- NbMnCo4 (space group F-43m): r2SCAN real part ε1 of the complex permittivity for 633 nm light -2.0, ε2 at 633 nm 27
- Yb3Cu6Sn5 (space group Immm): r2SCAN N(EF) 0.66 per eV per atom
- ordered YSn0.5Ge0.5 (space group P21/m): r2SCAN 450 nm reflectance 46 %, 550 nm reflectance 46 %, 633 nm reflectance 41 %, 650 nm reflectance 40 %
- Er5Tl3 (space group I4/mcm): r2SCAN lightness (L*) 74, CIELAB a* (+ red, − green) 5, color parameter b* 19, C*ab 20